## IrSn in P-3m1, Lu substituting for Sn, 1 in 18
OFR2 results
remark: doubtful: it includes the strain energy of another functional's geometry
substitution energy: -0.82 eV

## Ni$_5$SiTi in P4/mmm, no. 123, Co substitutional on Ni (12-fold site), 1 out of 20
LDA results
remark: doubtful: it includes the strain energy of another functional's geometry
substitution energy: 0.04 eV

## Mn2CoAl in F-43m, Ge substituting for Mn (next to 4 Co and 4 Mn), 1 in 16
PET-OMat-S (machine-learned potential) results
substitution energy: 0.26 eV

## Pt2PdAl in P4/mbm, Zn substituting for Al, 1 in 8
rev-vdW-DF2 results
remark: doubtful: it includes the strain energy of another functional's geometry
substitution energy: 1.35 eV

## Ba$_2$O$_7$Ta$_2$ in Cmcm, no. 63, Cs substitutional on Ba (12-fold site), 1 out of 8
MACE-MPA-0 (machine-learned potential) results
substitution energy: 3.94 eV

## PbFCl-type ClGdO, Se substitutional on Cl, 1 out of 8
PET-OMat-S (machine-learned potential) results
substitution energy: 2.73 eV

## C15 Co$_2$Zr in Fd$\bar{3}$m, no. 227, Hf substitutional on Zr, 1 out of 8
r2SCAN results
substitution energy: -0.13 eV

## hexagonal GaInO$_3$ in P6$_3$/mmc, no. 194, B substitutional on Ga, 1 out of 6
PBEsol results
substitution energy: 1.01 eV

## ThSi2-type YSi2 in I41/amd, Hf substituting for Y, 1 in 10
r2SCAN+SOC results
remark: doubtful: it includes the strain energy of another functional's geometry
substitution energy: 1.65 eV

## Ca$_2$Cu$_3$Ga$_4$In in P$\bar{4}$m2, no. 115, Ge substitutional on In, 1 out of 4
PBEsol results
substitution energy: -0.25 eV

## Ge$_3$Si$_3$VW$_2$ in I4mm, no. 107, Al substitutional on Ge (next to 1 Ge, 4 Si, 1 V and 4 W), 1 out of 12
PET-MAD-S 1.6 (machine-learned potential) results
substitution energy: -0.59 eV

## ZrSe3 in P21/m, Mo substituting for Zr, 1 in 12
SCAN+rVV10 results
remark: doubtful
substitution energy: 3.82 eV

## ordered Hf$_{0.25}$Zr$_{0.25}$Ti$_{0.5}$N in R$\bar{3}$m, no. 166, W substitutional on Hf, 1 out of 4
rev-vdW-DF2 results
remark: doubtful: it includes the strain energy of another functional's geometry
substitution energy: 3.65 eV

## PtBr2I2 in C2/m, S substituting for Br, 1 in 10
LDA results
remark: doubtful: it includes the strain energy of another functional's geometry
substitution energy: 1.89 eV

## SrAl2Te4 in Cccm, Sn substituting for Al, 1 in 8
HSE06 results
substitution energy: 1.65 eV

## rock-salt GaTe in Fm-3m, Co substituting for Ga, 1 in 16
MACE-MPA-0 (machine-learned potential) results
remark: doubtful
substitution energy: 0.96 eV